{"compound": "tetragonal In2Mg6O", "space_group": "P4/mmm, tetragonal", "method": "MACE-MPA-0 (machine-learned potential)", "formation energy [eV atom⁻¹]": -0.59}